DFT results

Pd5SeZn [P4/mmm] by DFT-r2SCAN => centroid of the Pd-projected phonon DOS 134 1/cm, centroid of the Zn-projected phonon DOS 131 1/cm, centroid of the Se-projected phonon DOS 161 1/cm
C6H9N3S3 [P63/m] by r²SCAN+rVV10 => centroid of the C-projected phonon DOS 774 1/cm, centroid of the H-projected phonon DOS 1625 1/cm, centroid of the N-projected phonon DOS 684 1/cm, centroid of the S-projected phonon DOS 302 1/cm
MgSnAsP [Cc] by r²SCAN+rVV10 => centroid of the Mg-projected phonon DOS 246 1/cm, centroid of the Sn-projected phonon DOS 135 1/cm, centroid of the As-projected phonon DOS 162 1/cm, centroid of the P-projected phonon DOS 273 1/cm
PdSn [Pnma] by DFT-r2SCAN => centroid of the Pd-projected phonon DOS 121 1/cm, centroid of the Sn-projected phonon DOS 125 1/cm
Al2S5Zn2 [P21] by DFT-r2SCAN => centroid of the Zn-projected phonon DOS 146 1/cm, centroid of the Al-projected phonon DOS 332 1/cm, centroid of the S-projected phonon DOS 266 1/cm
ordered Hg0.125Cd0.875Te [F-43m] by r²SCAN+rVV10 => centroid of the Hg-projected phonon DOS 59 1/cm, centroid of the Cd-projected phonon DOS 95 1/cm, centroid of the Te-projected phonon DOS 108 1/cm
zinc diazide [P21/c] by r²SCAN+rVV10 => centroid of the Zn-projected phonon DOS 169 1/cm, centroid of the N-projected phonon DOS 653 1/cm
inverse spinel dizinc stannate [Imma] by DFT-r2SCAN => centroid of the Zn-projected phonon DOS 179 1/cm, centroid of the Sn-projected phonon DOS 212 1/cm, centroid of the O-projected phonon DOS 447 1/cm
InNiO6Te [P42nm] by r²SCAN+U => centroid of the Ni-projected phonon DOS 267 1/cm, centroid of the In-projected phonon DOS 177 1/cm, centroid of the Te-projected phonon DOS 239 1/cm, centroid of the O-projected phonon DOS 449 1/cm
D024 HfPd3 by DFT-r2SCAN => centroid of the Hf-projected phonon DOS 110 1/cm, centroid of the Pd-projected phonon DOS 148 1/cm
Mn2O5V [C2/c] by r²SCAN+U => centroid of the Mn-projected phonon DOS 221 1/cm, centroid of the V-projected phonon DOS 420 1/cm, centroid of the O-projected phonon DOS 414 1/cm
LiPrSn [P63mc] by DFT-r2SCAN => ⟨ωph⟩ 169 1/cm, Debye characteristic temperature from the first moment of the phonon spectrum 324 K, width of the largest phonon bandgap 155 1/cm, zero-point energy (ZPE) 31.4 meV/atom, cv at 298 K 0.260 kJ/(kg K)
α-dibismuth trimolybdenum dodecaoxide by DFT-r2SCAN => centroid of the Bi-projected phonon DOS 96 1/cm, centroid of the Mo-projected phonon DOS 278 1/cm, centroid of the O-projected phonon DOS 428 1/cm
cubic trisodium antimonide [Fm-3m] by r²SCAN+rVV10 => centroid of the Na-projected phonon DOS 137 1/cm, centroid of the Sb-projected phonon DOS 79 1/cm
O8PdSn2Sr2 [C2/m] by DFT-r2SCAN => centroid of the Sr-projected phonon DOS 143 1/cm, centroid of the Pd-projected phonon DOS 274 1/cm, centroid of the Sn-projected phonon DOS 206 1/cm, centroid of the O-projected phonon DOS 441 1/cm
CrGaGeO6 [P42nm] by r²SCAN+U => centroid of the Ga-projected phonon DOS 224 1/cm, centroid of the Cr-projected phonon DOS 327 1/cm, centroid of the Ge-projected phonon DOS 252 1/cm, centroid of the O-projected phonon DOS 485 1/cm
AgCs2S4Ta [Fddd] by r²SCAN+rVV10 => centroid of the Cs-projected phonon DOS 54 1/cm, centroid of the Ag-projected phonon DOS 83 1/cm, centroid of the Ta-projected phonon DOS 150 1/cm, centroid of the S-projected phonon DOS 234 1/cm
Al2CaZn2 [I4/mmm] by DFT-r2SCAN => centroid of the Ca-projected phonon DOS 159 1/cm, centroid of the Zn-projected phonon DOS 145 1/cm, centroid of the Al-projected phonon DOS 232 1/cm
FO2Sb [Cc] by DFT-r2SCAN => centroid of the Sb-projected phonon DOS 239 1/cm, centroid of the O-projected phonon DOS 477 1/cm, centroid of the F-projected phonon DOS 287 1/cm
NaGaCr2O8 [C2/m] by DFT-r2SCAN => centroid of the Na-projected phonon DOS 164 1/cm, centroid of the Ga-projected phonon DOS 216 1/cm, centroid of the Cr-projected phonon DOS 453 1/cm, centroid of the O-projected phonon DOS 454 1/cm
AsBO3 [P-1] by r²SCAN+rVV10 => centroid of the B-projected phonon DOS 884 1/cm, centroid of the As-projected phonon DOS 229 1/cm, centroid of the O-projected phonon DOS 514 1/cm
LiO5TeV [P212121] by DFT-r2SCAN => centroid of the Li-projected phonon DOS 330 1/cm, centroid of the V-projected phonon DOS 388 1/cm, centroid of the Te-projected phonon DOS 181 1/cm, centroid of the O-projected phonon DOS 430 1/cm
B4Mn3 [Immm] by DFT-r2SCAN => centroid of the Mn-projected phonon DOS 259 1/cm, centroid of the B-projected phonon DOS 606 1/cm
AgCl3Rb2 [Pnma] by r²SCAN+rVV10 => centroid of the Rb-projected phonon DOS 77 1/cm, centroid of the Ag-projected phonon DOS 69 1/cm, centroid of the Cl-projected phonon DOS 139 1/cm